Formula & Case & Theory & Remark & Shortest adsorbate–surface Cl–Sr distance [Å] & Shortest adsorbate–surface C–Sr distance [Å] & Shortest adsorbate–surface Al–O distance [Å] & Largest-magnitude change in Al-Cl bond length on adsorption (signed) [Å] & Largest-magnitude change in Al-C bond length on adsorption (signed) [Å] \\
\hline
AlMe2Cl adsorbed on bare tetragonal SrTiO3(001), SrO-ended & coverage 0.83 per nm², intact & r2SCAN+rVV10 & the real surface's reconstruction is left out & 3.25 & 2.96 & 1.74 & 0.131 & 0.058 \\